Computed values

Crystal & System & Functional & Remark & Result \\
\hline
m-phase HfO$_2$ (P21/c) with a tin content of 6.25% of all cations & ε$_{xx}$ = ε$_{yy}$ = -2% referred to the polar phase's (111) plane, this phase's own lowest-energy orientation, one SQS realization, Hf$_{30}$Sn$_2$O$_{64}$ & r²SCAN+rVV10 & the monoclinic phase is strongly distorted & crystal density 10.056 g/cm3; effective polar phonon frequency ω$_{eff}$ 315 cm^-1 \\
thermal ALD of RuSi on Ru/Si-terminated CsCl-type RuSi(110) from Ru(Me-amd)2(CO)2, then SiH3N(CH3)2 & doses: 10 Pa for 2 s then 100 Pa for 10 s, with 5 s purges, Me-amd: N,N'-dimethylacetamidinate & a mean-field microkinetic model on r²SCAN+rVV10//rev-vdW-DF2 (worse than guessing on published processes) & this model missed its lab check; growth from the precursor alone may be false; the model has no sink for the precursor's carbon, so any that stays limits growth; no growth of RuSi, with solid C favoured; that may be false, as this functional puts deposition too far uphill & net per-cycle Ru growth at 300 °C 0.022 atoms/nm²; net per-cycle Si growth at 300 °C 0.033 atoms/nm² \\